Computed values

| Crystal | Case | Method | Remark | d(H–N) of the reacting pair at the TS [angstrom] | d(Hf–O) of the reacting pair at the TS [angstrom] | d(O–H) of the reacting pair at the TS [angstrom] | d(Hf–N) of the reacting pair at the TS [angstrom] |
|---|---|---|---|---|---|---|---|
| a-HfO2 (6.7 OH/nm²) | reaction O-H* + Hf(NMe2)4 → O-Hf(NMe2)3* + HNMe2 (Hf(NMe2)4 = tetrakis(dimethylamido)hafnium) at a full inhibitor layer of dichlorodimethylsilane (bound by SiMe2Cl2 + H* → SiC2H6Cl* + HCl; 3.3 per nm²), 1.19 nm² cell | r2SCAN+rVV10 | one patch of a glass that a learned potential made | 1.32 | 3.55 | 1.21 | 2.21 |